Calculated properties

Q: What does r²SCAN give for BaZn(SeO3)2 (P21/c) (at 300 K)?
A: The frequency ω at which the normalized cumulative κ_L of 100 nm grains reaches 50% is 37 cm⁻¹ and the frequency ω at which the normalized cumulative κ_L of 100 nm grains reaches 90% is 183 cm⁻¹.

Task: estimate the r2SCAN+SOC result for Cu2HgSnTe3Se (Cm, No. 8) (remark: The undoped crystal's own electrons and holes change the coefficient by 10 μV/K or more up to 10²⁰ per cm³ at 300 K, up to 10²⁰ at 600 K and up to 10²⁰ at 900 K, and the second set's often at heavier doping and lower temperature too. Those values, of which some even have their sign reversed, hang on the overlap, and on giving electrons and holes the same relaxation time. r2SCAN can close a real gap. HSE06 gives these bands a gap of 0.15 eV).
Answer: thermoelectric power of the undoped crystal along its lowest-resistivity direction at 300 K 8 μV/K, thermoelectric power of the undoped crystal along its lowest-resistivity direction at 600 K -9 μV/K, thermoelectric power of the undoped crystal along its lowest-resistivity direction at 900 K -21 μV/K, intrinsic Seebeck coefficient along the second most conductive axis at 300 K 2 μV/K, intrinsic Seebeck coefficient along the second most conductive axis at 600 K -16 μV/K and intrinsic Seebeck coefficient along the second most conductive axis at 900 K -29 μV/K

Task: estimate the r2SCAN+SOC result for Sr2PtO3 (Immm, No. 71) (remark: The undoped crystal's own electrons and holes change the coefficient by 10 μV/K or more up to 10¹⁹ per cm³ at 600 K and up to 10²⁰ at 900 K, and the second set's often at heavier doping and lower temperature too. Those values, of which some even have their sign reversed, hang on the gap, and on giving electrons and holes the same relaxation time. r2SCAN usually makes a gap too narrow. HSE06 gives these bands a gap of 1.98 eV).
Answer: 600 K thermoelectric power (TEP) without doping -346 μV/K and 900 K thermoelectric power (TEP) without doping -252 μV/K

Q: What does r2SCAN+U give for Sr2CoO2Cl2 (I4/mmm, No. 139)?
A: The rms thermal displacement of Sr atoms parallel to c at 298 K is 0.094 Å, the rms vibrational amplitude of strontium in a direction perpendicular to c at 298 K is 0.086 Å, the rms thermal displacement of Co atoms parallel to c at 298 K is 0.103 Å, the rms vibrational amplitude of cobalt in a direction perpendicular to c at 298 K is 0.068 Å, the rms thermal displacement of O atoms parallel to c at 298 K is 0.111 Å and the rms vibrational amplitude of oxygen in a direction perpendicular to c at 298 K is 0.080 Å.